Formula & Symmetry & System & Functional & Remark & cut-off frequency below which phonon modes account for 50% of the lattice heat conduction [THz] & Phonon mean free path at 50% cumulative thermal conductivity [nm] \\
\hline
4H-CSi & - & Ag atom occupying a C lattice site (Ag$_{C}$), 4H polytype, hexagonal (h) C site, charge +3, no free-carrier scattering, 1e20 defects/cm³, 300 K, relaxation-time approximation & r²SCAN + T-matrix and Boltzmann transport & this method missed its lab check on dopants that give free carriers; the defect's scattering is probably a little low & 4.8 & 280 \\
β-Ga$_{2}$O$_{3}$ & C2/m & Mg atom occupying a Ga lattice site (Mg$_{Ga}$), octahedral Ga site, charge -1, no free-carrier scattering, 1e20 defects/cm³, 300 K, relaxation-time approximation & HSE06 (partly with r²SCAN force constants) + T-matrix and Boltzmann transport & the same calculation in r2SCAN missed its lab check on dopants that give free carriers; the defect's scattering is probably a little low & 2.2 & 76 \\
cubic diamond (C) & - & B at an interstitial site (B$_{i}$), charge -1, no free-carrier scattering, 1e20 defects/cm³, 300 K, relaxation-time approximation & r²SCAN + T-matrix and Boltzmann transport & this method missed its lab check on dopants that give free carriers & 5.9 & 1700 \\
diamond cubic Si & - & Cu at a substitutional site (Cu$_{Si}$), charge -1, no free-carrier scattering, 1e20 defects/cm³, 300 K, relaxation-time approximation & HSE06 (partly with r²SCAN force constants) + T-matrix and Boltzmann transport & the same calculation in r2SCAN missed its lab check on dopants that give free carriers; rough, as its electronic state depends on the k-points; the force constants are rough & 1.2 & 680 \\
rock-salt MgO & - & As atom occupying an O lattice site (As$_{O}$), charge -1, no free-carrier scattering, 1e20 defects/cm³, 300 K, relaxation-time approximation & PBEsol (partly with r²SCAN force constants) + T-matrix and Boltzmann transport & the same calculation in r2SCAN missed its lab check on dopants that give free carriers; the defect's scattering is probably a little low & 5.4 & 28 \\
3C-GaP & - & H atom occupying a P lattice site (H$_{P}$), neutral, H relaxed off the site, like an interstitial beside a vacancy, 1e20 defects/cm³, 300 K, relaxation-time approximation & HSE06 (partly with r²SCAN force constants) + T-matrix and Boltzmann transport & the same calculation in r2SCAN missed its lab check & 1.2 & 800 \\
BN & F-43m & Al on B's site, neutral, 1e20 defects/cm³, 300 K, relaxation-time approximation & PBEsol (partly with r²SCAN force constants) + T-matrix and Boltzmann transport & the same calculation in r2SCAN missed its lab check & 7.0 & 420 \\
wurtzite AlN & - & C atom occupying an Al lattice site (C$_{Al}$), neutral, 1 unpaired electron, C relaxed off the site, 1e20 defects/cm³, 300 K, relaxation-time approximation & HSE06 (partly with r²SCAN force constants) + T-matrix and Boltzmann transport & the same calculation in r2SCAN missed its lab check; leaves out scattering by the defect's spin or reorientation & 3.6 & 540 \\
α-Al$_{2}$O$_{3}$ & R$\bar{3}$c & Mn atom occupying an Al lattice site (Mn$_{Al}$), charge -1, 5 unpaired electrons, no free-carrier scattering, 1e20 defects/cm³, 300 K, relaxation-time approximation & HSE06 (partly with r²SCAN force constants) + T-matrix and Boltzmann transport & the same calculation in r2SCAN missed its lab check on dopants that give free carriers; the defect's scattering is probably a little low; leaves out scattering by the defect's spin or reorientation & 4.2 & 49 \\
beta-N$_{4}$Si$_{3}$ & - & As atom occupying a N lattice site (As$_{N}$), 6h N site, neutral, As relaxed off the site, 1e20 defects/cm³, 300 K, relaxation-time approximation & HSE06 (partly with r²SCAN force constants) + T-matrix and Boltzmann transport & the same calculation in r2SCAN missed its lab check; may not be converged in the phonon mesh; this method makes the pure crystal's conductivity far too high & 3.2 & 140 \\
zinc-blende Ge$_{0.5}$Si$_{0.5}$ & - & Er atom occupying a Si lattice site (Er$_{Si}$), ordered model, charge -1, Er relaxed off the site, no free-carrier scattering, 1e20 defects/cm³, 300 K, relaxation-time approximation & r²SCAN + T-matrix and Boltzmann transport & this method missed its lab check on dopants that give free carriers; the real, disordered material conducts heat much less well; rough, as an atom is too loosely held to be harmonic & 2.6 & 60 \\
rhombohedral GaInO$_{4}$Zn & R3m & Zr atom occupying a Ga lattice site (Zr$_{Ga}$), ordered model, charge +1, no free-carrier scattering, 1e20 defects/cm³, 300 K, relaxation-time approximation & HSE06 (partly with r²SCAN force constants) + T-matrix and Boltzmann transport & the same calculation in r2SCAN missed its lab check on dopants that give free carriers; the defect's scattering is probably a little low; the real, disordered material conducts heat much less well & 1.8 & 180 \\
bixbyite In$_{2}$O$_{3}$ & - & F at an interstitial site (F$_{i}$), charge -1, no free-carrier scattering, 1e20 defects/cm³, 300 K, relaxation-time approximation & r²SCAN + T-matrix and Boltzmann transport & this method missed its lab check on dopants that give free carriers; the defect's scattering is probably a little low & 1.5 & 120 \\
hexagonal GaN & - & Si atom occupying a Ga lattice site (Si$_{Ga}$), charge +1, no free-carrier scattering, 1e20 defects/cm³, 300 K, relaxation-time approximation & PBEsol (partly with r²SCAN force constants) + T-matrix and Boltzmann transport & the same calculation in r2SCAN missed its lab check on dopants that give free carriers; the defect's scattering is probably a little low & 2.4 & 720 \\
zinc-blende AlP & F$\bar{4}$3m & Sn atom occupying a P lattice site (Sn$_{P}$), charge -1, no free-carrier scattering, 1e20 defects/cm³, 300 K, relaxation-time approximation & r²SCAN + T-matrix and Boltzmann transport & this method missed its lab check on dopants that give free carriers; the defect's scattering is probably a little low & 3.7 & 92 \\
wurtzite InN & - & Zn atom occupying an In lattice site (Zn$_{In}$), charge -1, no free-carrier scattering, 1e20 defects/cm³, 300 K, relaxation-time approximation & HSE06 (partly with r²SCAN force constants) + T-matrix and Boltzmann transport & the same calculation in r2SCAN missed its lab check on dopants that give free carriers; the defect's scattering is probably a little low & 2.1 & 260 \\